Mg1 Te4 Y2 in Fd-3m
functional: r²SCAN+rVV10
one-dimensional r.m.s. amplitude of vibration of yttrium atoms at 298 K: 0.120 Å
one-dimensional r.m.s. amplitude of vibration of magnesium atoms at 298 K: 0.126 Å
one-dimensional r.m.s. amplitude of vibration of tellurium atoms at 298 K: 0.119 Å

Ge1 Ta3 in I-4
functional: r2SCAN
one-dimensional r.m.s. amplitude of vibration of tantalum atoms at 298 K: 0.064 Å
one-dimensional r.m.s. amplitude of vibration of germanium atoms at 298 K: 0.067 Å

Te4 Ti1 in P4/mcc
functional: PBEsol + spin-orbit coupling
resistivity ρa at T = 300 K: 54 uOhm cm
resistivity ρc at T = 300 K: 85 uOhm cm

Ni1 Se3 Si1 in C2/m, 300 K
functional: r²SCAN+rVV10
frequency at 50% cumulative lattice thermal conductivity: 66 cm⁻¹
frequency at 90% cumulative lattice thermal conductivity: 130 cm⁻¹